Simulation summary

1. K3Sc3SnSe8 (R-3m): r2SCAN+rVV10 average Bader charge of K 0.80 e, average Bader charge of Sc 1.83 e, average Bader charge of Sn 1.39 e, average Bader charge of Se -1.16 e
2. Ti4AgBi (Cmmm): r2SCAN electron occupation of the 3d subshell per titanium atom 2.9, band center ε_3d − EF of occupied Ti states -1.35 eV, electron occupation of the 4d subshell per silver atom 9.7, band center ε_4d − EF of occupied Ag states -5.36 eV, electron occupation of the 6s subshell per bismuth atom 1.7, band center ε_6s − EF of occupied Bi states -12.16 eV
3. SnGa₂In₈ (C2/m, No. 12): r2SCAN theoretical density 7.00 g/cm3
4. NbI₅ (P2₁/c, No. 14): r2SCAN+rVV10 mean Nb Bader volume 14.5 Å³, mean I Bader volume 42.6 Å³
5. MoVS₄ (P6̄m2, No. 187): r2SCAN+rVV10 formation energy from the elements -1.02 eV/atom
6. Pt₂BaSi₂ (C2/c, No. 15): r2SCAN 5d-projected local density of states at the Fermi level per eV per barium atom 0.38, 5d-projected local density of states at the Fermi level per eV per platinum atom 0.17, 3p-projected local density of states at the Fermi level per eV per silicon atom 0.28
7. Sc4Sb3P (Cmmm): r2SCAN formation energy from the elements -1.22 eV/atom
8. InPt₂SrSb (P2₁/m, No. 11): r2SCAN 4d-projected local density of states at the Fermi level per eV per strontium atom 0.46, 5d-projected local density of states at the Fermi level per eV per platinum atom 0.32, 5s-projected local density of states at the Fermi level per eV per indium atom 0.050, 5p-projected local density of states at the Fermi level per eV per indium atom 0.62, 5s-projected local density of states at the Fermi level per eV per antimony atom 0.045, 5p-projected local density of states at the Fermi level per eV per antimony atom 0.47
9. Ti3PdC (Cmcm): r2SCAN maximum ρλ over the transport axes 42.6 ×10⁻¹⁶ Ω m²
10. CuSc₂Si₃ (Fmmm, No. 69): r2SCAN Cu–Si nearest-neighbor distance 2.20 Å, Sc–Si nearest-neighbor distance 2.91 Å
11. YNiSn4 (Cmmm): r2SCAN interband contribution to ε2 at 0.5 eV 80, interband contribution to ε2 at 0.75 eV 48, interband contribution to ε2 at 1 eV 44, interband contribution to ε2 at 1.25 eV 36, interband contribution to ε2 at 1.5 eV 31, interband contribution to ε2 at 2 eV 23
12. SrK₆O₄ (P6₃mc, No. 186): r2SCAN me* 0.55 m_0
13. WCoTeO₆ (P2₁2₁2, No. 18): r2SCAN+U+rVV10 electron m* (∥ a) 0.82 m_0, effective electron mass in the b direction 1.4 m_0
14. Sr2Ca2Sb2S (I4/mmm): r2SCAN+rVV10 me* 0.31 m_0
15. Ni₂YGe (P6₃/mmc, No. 194): r2SCAN ħω_p (intraband, unscreened) 5.25 eV, lowest of the three principal unscreened plasma energies 4.12 eV, lowest plasmon frequency 14.68 eV, localised surface plasmon Q factor (−ε1/ε2) for 633 nm light 0.10, absorptance averaged over the solar spectrum in the opaque limit 42 %, visible light transmission (VLT) through a 10 nm film 38 %
16. ThCs₂I₈ (C2/m, No. 12): r2SCAN+rVV10 magnitude of e²qQ/h at the Th site 544 MHz, highest Th NQR frequency 152 MHz
17. In₄IrCa (Cmcm, No. 63): r2SCAN D(EF) with spin-orbit interaction 0.42 per eV per atom
18. Ir₃RuHf₄ (I4/mmm, No. 139): r2SCAN B0 197 GPa
19. Mg8CuAg2 (C2/m): r2SCAN interband contribution to ε2 at 3 eV 5.2, interband contribution to ε2 at 5 eV 1.3
20. Ga₃Ni₄Sr₂Si (P4̄m2, No. 115): r2SCAN interband contribution to ε2 at 0.5 eV 77, interband contribution to ε2 at 0.75 eV 51, interband contribution to ε2 at 1 eV 35, interband contribution to ε2 at 1.25 eV 25, interband contribution to ε2 at 1.5 eV 21, interband contribution to ε2 at 2 eV 14
21. InAg (C2/m, No. 12): r2SCAN mean atomic volume 20.9 Å³ per atom
22. FeMnCr₂N (P4/mmm, No. 123): r2SCAN magnitude of e²qQ/h at the N site 0.829 MHz, highest N NQR frequency 0.622 MHz
23. TaHfC (P3m1, No. 156): r2SCAN electron occupation of the 5d subshell per hafnium atom 2.9, band center ε_5d − EF of occupied Hf states -2.41 eV, electron occupation of the 5d subshell per tantalum atom 3.8, band center ε_5d − EF of occupied Ta states -2.55 eV, electron occupation of the 2p subshell per carbon atom 3.3, band center ε_2p − EF of occupied C states -3.96 eV
24. Ag₄Sr₂Ba (Immm, No. 71): r2SCAN shear modulus 15.0 GPa, elastic modulus (E) 39.0 GPa, negative ratio of transverse to axial strain 0.30, theoretical density 5.71 g/cm3, bulk modulus 32.2 GPa, A^U 0.23